Calculations on the reaction CH3CNCH3* → CH3NCCH2* + H* on Al/Ni-terminated NiAl(110) with optB88-vdW//rev-vdW-DF2 (remark: the same calculation in rev-vdW-DF2 missed its lab check) yield a transition-state energy relative to the adsorbed reactant of 1.06 eV.
Calculations on *Mo(OH)Cl4 → *MoOCl4 + *H over Mo(321) with r2SCAN+rVV10//rev-vdW-DF2 (remark: the same calculation in rev-vdW-DF2 missed its lab check) yield a transition-state energy relative to the adsorbed reactant of 0.92 eV.
Calculations on the reaction TiNBr3* → TiBr3* + N* on N/Ti-terminated TiN(100) with rev-vdW-DF2 (remark: this method missed its lab check; the saddle has no imaginary mode on a rigid slab) yield a transition-state energy relative to the adsorbed reactant of 2.47 eV.
Calculations on the MoSi2(10-11) surface reaction CHNH* → CNH* + H* (hexagonal crystal structure, Si-terminated slab) with RPBE//rev-vdW-DF2 yield a transition-state energy relative to the adsorbed reactant of 1.34 eV.
With RPBE//rev-vdW-DF2, we obtain for the elementary step W(C2H5)Cl4* + * → WCl4* + C2H5* on W(110) (remark: only an estimate, as no saddle converged) a transition-state energy relative to the adsorbed reactant of 0.63 eV.
Calculations on dissociation of adsorbed SiH2Cl into adsorbed SiH2 and an adsorbed Cl atom on Si-terminated IrSi(011) (axes b < a < c) with RPBE//rev-vdW-DF2 yield a transition-state energy relative to the adsorbed reactant of 0.16 eV.
Calculations on the surface reaction CH3CH2OH_ads → CH3CHOH_ads + H_ads on Ir(111) with 11.6 × 10¹⁴ cm⁻² of preadsorbed F (slab cell with a surface area of 1.03 nm²) with optB88-vdW//rev-vdW-DF2 (remark: the same calculation in rev-vdW-DF2 missed its lab check on clean surfaces' barriers) yield a transition-state energy relative to the adsorbed reactant of 0.80 eV, a reverse barrier height, Eb,rev, from products at infinite separation on the surface of 0.78 eV and a transition-state energy relative to that on the clean surface, both referenced to the gas phase of -1.37 eV.
Calculations on NiF2* → NiF* + F* on Ni/Si-terminated NiSi(111) with rev-vdW-DF2 (remark: this method missed its lab check; the saddle has no imaginary mode on a rigid slab; the surface itself rearranges; the barrier may be too low, as DFT didn't follow the whole path) yield a transition-state energy relative to the adsorbed reactant of 0.13 eV.
With r2SCAN+rVV10//rev-vdW-DF2, we obtain for CH3CH(CH3)NCCH2(ads) → CH3C(CH3)NCCH2(ads) + H(ads) on Si-terminated CoSi2(111) (remark: the same calculation in rev-vdW-DF2 missed its lab check) a transition-state energy relative to the adsorbed reactant of 1.28 eV and a transition-state energy relative to the gas-phase reactant of -1.56 eV.
Calculations on MoI2(ads) → MoI(ads) + I(ads) on Si-terminated Mo3Si(110) with optB88-vdW//rev-vdW-DF2 (remark: the same calculation in rev-vdW-DF2 missed its lab check) yield a transition-state energy relative to the adsorbed reactant of 0.47 eV.
Calculations on Co(cyclo-CCHCHCHCH)(CO)2* → Co(CO)2* + cyclo-CCHCHCHCH* on Co(0001) with rev-vdW-DF2 (remark: this method missed its lab check) yield a transition-state energy relative to the adsorbed reactant of 0.81 eV.
Calculations on the elementary step Ru(PF3)3* + * → Ru(PF3)2* + PF3* on Ru(0001) with optB88-vdW//rev-vdW-DF2 (remark: the same calculation in rev-vdW-DF2 missed its lab check; an earlier saddle may be higher) yield a transition-state energy relative to the adsorbed reactant of 0.40 eV.
Calculations on the reaction Rh(cod)(Cp)* → Rh(Cp)* + cod* on Rh(211) (cod: 1,5-cyclooctadiene) with optB88-vdW//rev-vdW-DF2 (remark: the same calculation in rev-vdW-DF2 missed its lab check; DFT didn't follow the whole path) yield a transition-state energy relative to the adsorbed reactant of 0.37 eV and a transition-state energy relative to the gas-phase reactant of -2.70 eV.
Calculations on the formation of MoO* and NH3* from MoO(NH3)* on the Mo/N-terminated (001) facet of β-phase Mo2N with optB88-vdW//rev-vdW-DF2 (remark: the same calculation in rev-vdW-DF2 missed its lab check) yield a transition-state energy relative to the adsorbed reactant of 1.12 eV.
Calculations on the reaction Al(CH3)2Cl* → Al(CH3)Cl* + CH3* on Cu(111) with RPBE//rev-vdW-DF2 yield a transition-state energy relative to the adsorbed reactant of 0.53 eV and a transition-state energy relative to the gas-phase reactant of 0.53 eV.
With r2SCAN+rVV10//rev-vdW-DF2, we obtain for the reaction Al(MeCp)* → Al* + (MeCp)* on Al/Sc-terminated Al3Sc(111) (remark: the same calculation in rev-vdW-DF2 missed its lab check; DFT didn't follow the whole path) a transition-state energy relative to the adsorbed reactant of 0.46 eV and a transition-state energy relative to the gas-phase reactant of -1.79 eV.
Calculations on SiCl3F(ads) → SiCl3(ads) + F(ads) on Si-terminated TaSi2(10-12) with r2SCAN+rVV10//rev-vdW-DF2 (remark: the same calculation in rev-vdW-DF2 missed its lab check; the saddle is mainly another motion than the bond's breaking) yield a transition-state energy relative to the adsorbed reactant of 0.68 eV and a transition-state energy relative to the gas-phase reactant of 0.28 eV.
With rev-vdW-DF2, we obtain for the reaction Ti(CH3CH(CH2)CH3)Cl3* → Ti(CH3C(CH2)CH3)Cl3* + H* on Al-terminated γ-TiAl(110) (remark: this method missed its lab check; further bonds break past the saddle) a transition-state energy relative to the adsorbed reactant of 0.72 eV.
Calculations on the reaction AlCpI* → AlI* + (Cp)* on Al-terminated θ-CuAl2(001) with r2SCAN+rVV10//rev-vdW-DF2 (remark: the same calculation in rev-vdW-DF2 missed its lab check) yield a transition-state energy relative to the adsorbed reactant of 0.19 eV.
Calculations on the reaction Al(EtCp)* → Al* + (EtCp)* on Al/Co-terminated CoAl(110) with rev-vdW-DF2 (remark: this method missed its lab check; DFT didn't follow the whole path) yield a transition-state energy relative to the adsorbed reactant of 0.97 eV and a transition-state energy relative to the gas-phase reactant of -2.24 eV.
Calculations on AlH(CH3)2Cl(ads) → AlH(CH3)2(ads) + Cl(ads) on Al-terminated RuAl(100) with r2SCAN+rVV10//rev-vdW-DF2 (remark: the same calculation in rev-vdW-DF2 missed its lab check) yield a transition-state energy relative to the adsorbed reactant of 0.16 eV.
With r2SCAN+rVV10//rev-vdW-DF2, we obtain for the cleavage of adsorbed SiCl2F into adsorbed SiClF and one Cl adatom on the Si-terminated (021) face of TiSi2 in the C49 structure (lattice constants ordered a < c < b) (remark: the same calculation in rev-vdW-DF2 missed its lab check; the barrier may be too low, as DFT didn't follow the whole path) a transition-state energy relative to the adsorbed reactant of 0.60 eV.
With optB88-vdW//rev-vdW-DF2, we obtain for *SiHN(CH3)2 → *SiN(CH3)2 + *H on t-WSi2(112) (tetragonal phase, Si-terminated) (remark: the same calculation in rev-vdW-DF2 missed its lab check; the surface itself rearranges; the barrier may be too low, as DFT didn't follow the whole path) a transition-state energy relative to the adsorbed reactant of 0.84 eV.
Calculations on the surface reaction CH3CH2C* → CH3CHC* + H* on the Ni-terminated δ-Ni2Si(100) surface (axes b < a < c) with RPBE//rev-vdW-DF2 yield a transition-state energy relative to the adsorbed reactant of 0.41 eV.